According to HSE06 ΔSCF on r2SCAN+rVV10 geometries, an I atom (bonded to Ti of the surface) of reacted SiH2I2 (split into FH2ISi (with F from the slab, with no bond to the surface) and I (on Ti)) on fluorinated anatase TiO$_{2}$ (101), terminal F density 5.2 nm⁻², bridging F density 5.2 nm⁻² (coverage = 0.86/nm2) (remark: not checked against measurements; other products may be lower) has a core-level I 3d5/2 binding-energy shift (relative to I bonded to Si in gaseous SiH2I2) of -0.88 eV.